Computed values

crystal  symmetry  case  method  remark  result  experiment
Eu2STe  P4/mmm  -  LAK  -  mean carrier speed at the Fermi energy 1.555 10⁵ m/s; max. atomic spin moment ms 6.461 Bohr magnetons  -
tetragonal titanium monoaluminide (TiAl)  P4/nmm  -  DFT (LDA)  -  near-Fermi-level density of states (DOS, window half-width ≈ 0.2 eV) 0.984 states/eV per atom; mean carrier speed at the Fermi energy 2.884 10⁵ m/s  -
orthorhombic mercury lead tin sulfide Hg₂PbSnS₄  Cmmm  -  PET-OMAD-S (machine-learned potential)  -  E_form -0.29 eV atom⁻¹  -
tetragonal strontium ruthenium tin oxide Sr₂RuSnO₆  P4/mmm  -  SCAN  not the ground state; doubtful: it includes the strain energy of another functional's geometry  E_form -2.24 eV atom⁻¹  -
tungsten molybdenum sulfide WMoS₄  -  2D slab, in-plane uniaxial ε = +3%, ⊥ shortest lattice translation, other dimensions kept constant  DFT (LDA)  -  conduction band minimum below the vacuum level 4.47 eV  -
zincblende SiGe  -  -  DFT (LDA)  -  atomic volume 21.1 Å³ per atom  -
WSSe  -  sheet, -0.75% biaxial strain in its plane  DFT-PBEsol  -  elastic strain energy 1.999 meV atom⁻¹; average in-plane stress (tensile positive) -1.307 N/m  -
half-Heusler TiNiGe  -  -  DFT-PBEsol  -  density 6.807 g/cm^3; average nearest-neighbor distance 2.421 Å; a-axis lattice constant 5.592 Å; mean distance between the germanium site and the 4 closest atoms 2.421 Å  TiNiGe (NiTiSi type, Pnma): density 7.11 g/cm³ (293 K, X-ray density, X-ray diffraction)
monoclinic hafnium zirconium titanium nitride Hf₂ZrTiN₄  P2/m  -  optB88-vdW  -  near-Fermi-level density of states (DOS, window half-width ≈ 0.2 eV) 0.370 states/eV per atom  -
tetragonal lead titanium hafnium oxide Pb₂TiHfO₆  P4/mmm  -  DFT-PBEsol  -  mh* (harmonic average over directions) 0.439 m0  -
tungsten molybdenum tin telluride WMo₂SnTe₈  -  2D slab, uniaxially strained in-plane by +1.5%, normal to a shortest lattice vector  rev-vdW-DF2  doubtful  work function 4.66 eV  -
In2GaAlO6  P-6m2  -  PBE0@PBE  -  calculated lowest direct band-gap energy E_dir 4.175 eV  -
monoclinic sodium nickel titanium oxide Na₂NiTiO₄  P2/m  ε_biax = +0.75% in the (100) plane  DFT-PBE  -  magnetic moment per atom 0.25 μB/atom  -
monoclinic Mg₂HfSiO₆  Cc  -  AM05  doubtful  mh* (harmonic average over directions) 2.872 m0  -
InGa2Al3N6  Cm  +1% uniaxial strain along [001], other dimensions held  HSE06@PBE  -  calculated band-gap energy 3.14 eV  -
rhombohedral Si₃C₂  R3m  -  rev-vdW-DF2  -  density 3.011 g/cm^3; average nearest-neighbor distance 1.926 Å; a-axis lattice constant 3.128 Å; unit-cell edge length c 42.28 Å; average Si-site bond length (first coordination sphere) 1.960 Å  -
trigonal NbWSTe₃  P3m1  -  r²SCAN+rVV10  -  near-Fermi-level density of states (DOS, window half-width ≈ 0.2 eV) 0.626 states/eV per atom  -
orthorhombic barium rubidium iron arsenide BaRbFe₄As₄  Cmmm  ferromagnetic  DFT-PBE  -  total DOS at the Fermi energy 0.890 states/eV per atom; spin polarization near the Fermi level -64.24 %; max. atomic spin moment ms 0.558 Bohr magnetons  -
rhombohedral TiWCB  R3m  -  DFT-PBEsol  -  E_form -0.49 eV atom⁻¹  -
orthorhombic lead zirconium tin oxide Pb₂ZrSnO₆  Pmm2  ε_biax = -1% in the (001) plane  DFT-PBE  -  me* 0.49 m0  -
perovskite caesium cadmium fluoride  -  -  GW (G0W0 from PBE)  -  calculated band-gap energy 5.89 eV  -
SnGeBi₄Te₈  -  2D slab  DFT-HSE06  -  calculated lowest direct band-gap energy E_dir 1.258 eV  -
SnGeSTe  Cm  -  DFT-PBEsol  doubtful: this method may have relaxed the cell to another structure than the given one  atomic volume 25.1 Å³ per atom  -
cubic PbCaZrRuO₆  F4̄3m  -  DFT-r2SCAN  -  near-Fermi-level density of states (DOS, window half-width ≈ 0.2 eV) 0.259 states/eV per atom; spin polarization near the Fermi level -100 %; max. atomic spin moment ms 1.461 Bohr magnetons  -